First-principles data

Within HSE06 with spin-orbit coupling where it matters, at 300 K, Zn2SnO4 (zinc orthostannate) (space group P4122) (carriers: holes) is found to have a hole density-of-states effective mass (HSE06) of 15.88 m_e. PaCl5 (protactinium pentachloride) (space group C2/c) was studied in the Bethe-Salpeter equation for an X-ray absorption spectrum (on r2SCAN's bands) (remark: at one of Cl's 3 sites), where its σ_abs at the first Cl K-edge XAS peak (BSE) equals 0.13 Mb. Y3CuSiSe7 (space group P63) was studied in an optimally tuned hybrid with spin-orbit coupling, where its calculated band gap Eg equals 2.69 eV. Within DFT-r2SCAN, L12 YPd3 is found to have a magnetic moment per atom of 0.00 μB per atom.